First-principles data

r2SCAN meta-GGA predicts that Mg3WO6 [R-3, rhombohedral] has a formation energy of -2.75 eV/atom. HSE06 hybrid DFT predicts that Zn4Be2As3N9 [Cmc21] has a theoretical E_gap of 3.78 eV.